First-principles data

Crystal & Case & Functional & Remark & Energy change on reactive adsorption of the gas-phase molecule (negative if exothermic) [eV] \\
\hline
HBr on the aminated (001) surface of monoclinic HfO$_2$, carrying 3.8 bridging NH$_2$ and 3.8 bridging OH groups per nm² & coverage 0.95 per nm², reacted: split into Br (on Hf) and H (on O), 1 Br-H bond opened & r²SCAN+rVV10 & not checked against measurements; the surface is metastable, as it has a lower form; other products may be lower & -1.54 \\
trifluoroacetylacetone (enol) adsorbed on β-Si3N4(0001) with 6.0 NH2 and 6.0 NH per nm² & coverage 0.67 per nm², reacted: split into C5H4O2F3 (unbound) and H (on N), 1 O-H bond opened & rev-vdW-DF2//r²SCAN+rVV10 & not checked against measurements; other products may be lower & -0.86 \\
GaMe3 adsorbed on bare α-MoO3(010) & coverage 0.77 per nm², reacted: split into GaCH3 (on O) and C2H6 (unbound), 2 Ga-C bonds opened and 1 C-C bond formed & r²SCAN+rVV10 & not checked against measurements; electrons probably enter the slab's conduction band, so it's sensitive to the cell and method; other products may be lower & -2.10 \\
SnMe(NMe2)3 adsorbed on bare Cu(111) & coverage 0.67 per nm², reacted: split into SnC5H15N2 (on Cu) and C2H6N (on Cu), 1 Sn-N bond opened & vdW-DF2 & the same calculation in r2SCAN+rVV10 missed its lab check; other products may be lower & -1.47 \\
SiH2Cl2 adsorbed on amorphous InGaZnO4 with 6.9 OH per nm² & coverage 0.86 per nm², reacted: split into SiH2Cl (on O) and Cl (on Ga), 1 Si-Cl bond opened & HSE06-D3//r²SCAN+rVV10 & not checked against measurements; one small patch, and a learned potential made the glass; the surface is metastable, as it has a lower form; other products may be lower & -2.22 \\
O$_3$ on clean RuAl(110) & coverage 1.00 per nm², reacted: split into 3 × O (on Al and Ru), 2 O-O bonds opened & rev-vdW-DF2 & the same calculation in r2SCAN+rVV10 missed its lab check & -10.86 \\
H$_2$S on pristine rutile-type SnO$_2$(110) & coverage 0.78 per nm², reacted: split into SH (on Sn) and H (on O), 1 S-H bond opened & rev-vdW-DF2//r²SCAN+rVV10 & not checked against measurements; depends on the slab's thickness & -1.84 \\
GaMe3 adsorbed on bare C54-TiSi2(001) & coverage 0.64 per nm², reacted: split into GaC2H6 (on Si and Ti) and CH3 (on Si and Ti), 1 Ga-C bond opened & r²SCAN+rVV10 & not checked against measurements; the thin slab distorts; the surface is metastable, as it has a lower form; other products may be lower & -2.31 \\
acetic acid adsorbed on Si(111), with one H on each top Si atom & coverage 0.87 per nm², reacted: C2H5O2 (with H from the surface, on Si) & RPBE-D3//r²SCAN+rVV10 & not checked against measurements; other products may be lower & -0.71 \\
WF$_6$ on Si-CH$_3$-terminated α-cristobalite SiO$_2$(101) (4.9 Si-CH$_3$ per nm²) & coverage 0.61 per nm², reacted: split into WCH3F5 (with CH3 from the surface, unbound) and F (on Si), 1 W-F bond opened & r²SCAN+rVV10 & not checked against measurements; other products may be lower & -0.37 \\
F$_2$ adsorption on hydroxylated hexagonal La$_2$O$_3$(0001), OH coverage 10.0 nm⁻² & coverage 0.83 per nm², reacted: split into 2 × F (on La), 1 F-F bond opened & ωB97M-V//r²SCAN+rVV10 & not checked against measurements; one of several forms of this termination; the surface is metastable, as it has a lower form & -5.91 \\
SiH4 adsorbed on bare Ti(0001) & coverage 0.84 per nm², reacted: split into SiH (on Ti) and 3 × H (on Ti), 3 Si-H bonds opened & vdW-DF2 & the same calculation in r2SCAN+rVV10 missed its lab check & -3.60 \\
adsorbed Br$_2$ on clean CoSi$_2$(111) with a Si–Co–Si triple layer as the outermost layer & coverage 0.91 per nm², reacted: split into 2 × Br (on Co and Si), 1 Br-Br bond opened & r²SCAN+rVV10 & not checked against measurements & -3.81 \\
XeF$_2$ on the OH/H-terminated Si$_{0.5}$Ge$_{0.5}$(100) surface (OH on each dimer's Si, H on its Ge, on alternate sides of the row) & coverage 0.82 per nm², reacted: split into Xe (unbound), F (on Ge) and F (on Si), 2 Xe-F bonds opened & rev-vdW-DF2//r²SCAN+rVV10 & not checked against measurements; one random arrangement of the alloy; other products may be lower & -5.94 \\
RuO4 adsorbed on bare InP(110) & coverage 0.68 per nm², reacted: split into RuO3 (on In and P) and O (on In and P), 1 Ru-O bond opened & r²SCAN+rVV10 & this method missed its lab check; other products may be lower & -4.48 \\
Ru(0001) with adsorbed NF$_3$ and no other surface species or termination layer & coverage 0.99 per nm², reacted: split into N (on Ru) and 3 × F (on Ru), 3 F-N bonds opened & rev-vdW-DF2 & the same calculation in r2SCAN+rVV10 missed its lab check; other products may be lower & -6.56 \\